Simulation summary

crystal & symmetry & case & theory & remark & result \\
\hline
bare W(110) & - & pyridine adsorbed, 1.13 nm² cell & RPBE//r2SCAN+rVV10 & not checked against measurements & molecular adsorption energy (negative if bound) -1.32 eV \\
reaction Ru(CH2CHCHCH2)(PhEt)* → Ru(CH2CHCHCH)(PhEt)* + H* on Ru(10-15) & - & PhEt: ethylbenzene & rev-vdW-DF2 & - & C-H distance in the transition state (breaking bond) 1.50 Å; magnitude of the transition state's imaginary frequency (rigid slab) 772 cm-1; net Bader charge on the adsorbate in the transition state -0.73 e; zero-point correction to the forward barrier -0.14 eV \\
monoclinic HfO2 & P21/c & Si on Hf's site, net spin 1 μB at charge -1 and 0 μB at charge -2 & DD-r2SCAN & the host also self-traps holes; such values missed their lab check & emission width at 0 K (hole capture at charge -2) 0.63 eV \\
methylated a-SiO$_{2}$ (SiOCH model) with 2.8 Si-CH$_{3}$ and 1.4 OH per nm² & - & reaction O-H* + Ru(EtCp)2 → O-Ru(EtCp)* + EtCpH (Ru(EtCp)2 = bis(ethylcyclopentadienyl)ruthenium) at a full inhibitor layer of (dimethylamino)trimethylsilane (bound by SiMe3(NMe2) + H* → SiC3H9* + C2H7N; 0.7 per nm²), 1.45 nm² surface unit cell, gas-phase pressure of 10 Pa & transition-state theory on ωB97M-V//r2SCAN+rVV10 & not checked against measurements; one patch of a glass that a learned potential made; the slab may have a lower form; with estimated vibrations & Arrhenius activation energy of the reaction from the adsorbed state (250 °C) 2.70 eV; log10 of the rate constant of the reaction from the adsorbed state in s⁻¹ (250 °C) -12.8; log10 of the reverse rate constant in s⁻¹ (250 °C) 7.2; Arrhenius activation energy of desorption of the gaseous product (250 °C) 1.16 eV; log10 of the rate constant of desorption of the gaseous product in s⁻¹ (250 °C) 8.1; log10 of the reaction probability per collision (250 °C) -24.3 \\